Computed values

formula	system	method	remark	equilibrium charge state for any Fermi level position in the Si gap [e]
near-interface O vacancy in SiO2/Si(111)	layer: amorphous SiO2, distance from interface 2: 3.8 Å, bonded atoms: 2 Si	r²SCAN	one site in one model; shallow levels aren't counted	0.00